Computed values

## anatase-type stannic oxide, fixed ZrO₂ cell
GGA-PBEsol results
calculated band-gap energy: 0.75 eV
experiment: unstrained SnO2 (phase not stated): band gap 3.5 eV (before swift heavy ion irradiation)